transition-state theory on r2SCAN+rVV10 run on bare Mo(110) surface, reaction [C4H9S]* + HfCl4 → Cl* + [C4H9S]HfCl3* at a full inhibitor layer of butanethiol (bound by BuSH → C4H9S* + ½ H2; 5.9 per nm²), less one molecule per cell,, lateral cell area 1.54 nm², under 10 Pa of gas (remark: not checked against measurements; from a constrained structure, not a true saddle; the top may be a constrained point on the way into the layer; with estimated vibrations) finished: Arrhenius activation energy of the reaction from the adsorbed state (250 °C) = 1.72 eV, log10 of the prefactor of the reaction from the adsorbed state in s⁻¹ (250 °C) = 12.8, log10 of the rate constant of the reaction from the adsorbed state in s⁻¹ (250 °C) = -3.7, log10 of the reverse rate constant in s⁻¹ (250 °C) = -11.4, log10 of the reaction probability per collision (250 °C) = -17.7
ωB97X-D3(BJ) run on intermediate of the gas-phase ligand exchange Ru(EtCp)(dmpd) + AlH3 → RuH(dmpd) + AlH2(EtCp), singlet, with both the old and the new bonds; dmpd: 2,4-dimethylpentadienyl finished: Al-C distance (bond that the reaction forms) = 2.02 Å, Al-C Mayer bond order (bond that the reaction forms) = 1.10
r2SCAN + a Boltzmann size-effect model run on hcp Pb in P6_3/mmc, (0001) surface orientation, [11-20] transport direction, no grain boundaries, purely diffuse surface scattering (remark: not checked against measurements; the phonons aren't converged; the lattice has imaginary phonons at 295 K in one or more functionals) finished: square-wire resistivity at 295 K (5 nm wide) = 45.6 μΩ cm, square-wire resistivity at 295 K (10 nm wide) = 36.3 μΩ cm, square-wire resistivity at 295 K (20 nm wide) = 31.7 μΩ cm
LDA on r2SCAN+rVV10 geometries run on substrate-free ZrO2 film with a thickness of 4 cation layers, cut parallel to the (001) plane of the polar Pca21 crystal, polar direction [001], H2O taken up on top and bottom (2 each per 27 Å² cell), faces identified by the polarization of the freshly cut slab (remark: the same calculation in r2SCAN+rVV10 missed its lab check; the film left that phase as it relaxed, and what it became depends on the search; rough, as the bare film leaves this phase) finished: energy change from the bare film (per H2O taken up, negative if favorable) = -1.901 eV
HSE06 ΔSCF on r2SCAN+rVV10 geometries run on amorphous SiO2 surface with Si-CH3 species at an areal density of 4.1 nm⁻², C atom (in a molecule with no bond to the surface; bonded to 2 H and 2 C) of intact adsorbed (3-aminopropyl)triethoxysilane, coverage 0.69 × 10¹⁴ cm⁻² (remark: its lab check passed, but had no case like this; one small patch, and a learned potential made the glass) finished: core-level C 1s binding energy (from the vacuum level of the adsorbate-free surface, calibrated to one measured line) = 289.26 eV
PBE0-D3(BJ)//ωB97X-D3(BJ) run on the gas-phase dissociative ionization e⁻ + Hf(OMe)4(AsH3) → Hf(OMe)4⁺ + AsH3 + 2 e⁻ (remark: not checked against measurements) finished: thermochemical threshold energy at 0 K = 9.02 eV
RPA@PBEsol//r2SCAN+rVV10 run on HfCl4/TiN(100), clean surface, intact molecule, surface coverage 0.86 nm^-2 (remark: not checked against measurements) finished: adsorption energy (negative if bound) = -3.31 eV
RPBE//rev-vdW-DF2 run on dissociation of adsorbed CHCHCHCHCH into adsorbed CHCHCHCHC and H on Ru(0001) finished: activation barrier from the adsorbed reactant = 0.14 eV
RPBE run on Σ3 (55-4)/(-1-18) [1-10] asymmetric tilt GB in bcc Nb (remark: not checked against measurements) finished: work of separation = 3.86 J/m²
PBEsol ΔSCF on r2SCAN+rVV10 geometries run on hydroxylated wurtzite ZnO(0001), with 5.6 bridging OH per nm², Zn atom (in C2H5Zn; bonded to C, and to 2 O of the surface) of the adsorbed product of the step O-H* + ZnEt2 → O-ZnEt* + C2H6, coverage 0.92 per nm² (remark: its lab check passed, but had no case like this; the slab has an unscreened polarization field; the slab's own field lowers the top's lines by roughly 0.2 eV against the substrate's; its calibration, in a metal, may not carry over; the product may have lower forms) finished: core-level Zn 2p3/2 binding energy (from the vacuum level of the adsorbate-free surface, calibrated to one measured line) = 1024.76 eV
r2SCAN run on non-crystalline Ga-Zn oxide of metal composition Ga:Zn = 5:1, O atom (neighbours Ga at 1.84 Å (which has 4 O), Ga at 1.88 Å (3 O), Ga at 1.93 Å (5 O); 2.98 Å from the defect) at an O vacancy (charge +1; the missing O was bonded to 3 Ga; nearest metals Ga at 1.7 Å, Ga at 1.8 Å, Ga at 2.3 Å, Ga at 3.4 Å and Ga at 3.4 Å) (remark: a learned potential made the glass; this form is never the stable one in HSE06) finished: net s spin on the atom (in its PAW sphere) = 0.007 electrons, net p spin on the atom (in its PAW sphere) = 0.053 electrons
B2GP-PLYP-D3(BJ)//ωB97X-D3(BJ) run on the gas-phase dissociative electron attachment e⁻ + RhCp(thf) → RhCp⁻ + THF, thf: tetrahydrofuran (remark: not checked against measurements) finished: thermochemical threshold energy at 0 K = 0.22 eV
r2SCAN run on single O atom inserted into amorphous Al60Ti40, mean over cells, most stable site half filled in equilibrium with ideal triplet O2 gas (remark: not checked against measurements; a learned potential made the glass) finished: log10 of the gas pressure in bar (25 °C) = -155.8, log10 of the gas pressure in bar (100 °C) = -122.6, log10 of the gas pressure in bar (400 °C) = -63.8
r2SCAN+rVV10 run on polar orthorhombic (Pca21) HfO2, (111) film at -3% biaxial strain, uniform polarization reversal with the polar and spacer layers swapping roles (remark: this method missed its lab check; real films switch at far lower fields) finished: intrinsic coercive field from the path's steepest slope (forward) = 12.1 MV/cm, intrinsic coercive field from the path's steepest slope (backward) = 12.4 MV/cm
ωB97M-V//r2SCAN+rVV10 run on acetic acid adsorbed on hydroxylated hexagonal La2O3(0001), with 10.0 OH per nm², intact molecule, surface coverage 0.83 nm^-2 (remark: not checked against measurements; one of several forms of this termination; the surface is metastable, as it has a lower form; at best metastable, as a reacted form is lower in r2SCAN+rVV10; a bond of the surface opens) finished: adsorption energy (negative if bound) = -0.84 eV
HSE06 run on N_O defect in a-In-Ga-Zn-O with a cation ratio of In:Ga:Zn = 2:2:1, O site with d(O–Ga) = 1.93 Å, d(O–In) = 2.09, 2.15 Å and d(O–Zn) = 2.15 Å in the defect-free cell, ε_F at CBM, μ = ½E(N2) and ½E(O2) (remark: a learned potential made the glass; not checked against measurements, and a related check on crystals missed; one site in one model) finished: formation energy (charge +1) = 5.77 eV, formation energy (charge -1) = 4.18 eV